r²SCAN gives trigonal K2RhO2F (space group P-3m1) (remark: doubtful) a CBM effective mass of 4.15 mₑ. r²SCAN gives Ca4Po3Te (space group Pm-3m) a CBM effective mass of 0.36 mₑ. r²SCAN gives rhombohedral La3Au3Sb2AsH3 (space group R3) a CBM effective mass of 0.68 mₑ. TASK gives orthorhombic ScNbO4 (space group Pnc2) (remark: doubtful) a CBM effective mass of 3.29 mₑ. DFT-LDA gives trigonal CaCu2Se2 (space group P-3m1) a CBM effective mass of 0.11 mₑ. GGA-PBEsol gives cubic B4As3P (space group P-43m) a CBM effective mass of 0.30 mₑ. GGA-PBEsol predicts that trigonal InGa5P6 (space group P31m) has a CBM effective mass of 0.16 mₑ. MS0 predicts that rhombohedral ScInCO (space group R-3m) (remark: doubtful: the gap is so narrow that the bands may be inverted) has a CBM effective mass of 0.26 mₑ. r²SCAN gives trigonal LiNaAg2Se2 (space group P-3m1) a CBM effective mass of 0.09 mₑ. r²SCAN predicts that rhombohedral MgGa2SnO6 (space group R3) has a CBM effective mass of 0.27 mₑ. HSE predicts that orthorhombic Ca2SnS3 (space group Immm) (remark: doubtful: the cell's symmetry or starting geometry may have kept it from a lower structure) has a CBM effective mass of 0.21 mₑ. vdW-DF-cx predicts that ZrGeO4 (space group C2221) has a CBM effective mass of 0.55 mₑ. r²SCAN gives rhombohedral Cd5S2Se2Te (space group R3m) a CBM effective mass of 0.10 mₑ. r²SCAN gives cubic LiHfIrPb (space group F-43m) a CBM effective mass of 0.26 mₑ. GGA-PBEsol predicts that tetragonal In2GaAl2N5 (space group I-4m2) has a CBM effective mass of 0.14 mₑ. WC gives trigonal SrSnF6 (space group P312) a CBM effective mass of 0.83 mₑ.